Calculated properties

r²SCAN gives Mo$_{4}$Ta$_{5}$ (100) (space group I4/mmm, #139) (19.3 Å thin film) a surface energy of 3.6 J/m2.
vdW-DF2 predicts that TaNbNi2 (space group Imma) has a N(E) within ~0.4 eV of E$_{F}$ of 0.717 states/eV per atom and an energy of mixing ΔE$_{mix}$ (reference states: TaNi and NbNi, both in space group P4/nmm) of -0.079 meV per atom.
HSE gives a neutral La vacancy defect (next to 3 Bi and 3 Te) in Bi$_{3}$La$_{8}$Te$_{4}$Se (space group R$\bar{3}$m, #166) (32-atom cell, μ$_{i}$ = μ$_{i}$(pure element)) (remark: doubtful: it includes the strain energy of another functional's geometry) a formation energy of 2.4 eV.
DFT-LDA gives GaAgMgBa (11$\bar{2}$0) (space group R3m, #160) (9.4 Å thin film) a N(E) within ~0.2 eV of E$_{F}$ of 0.448 states/eV per atom.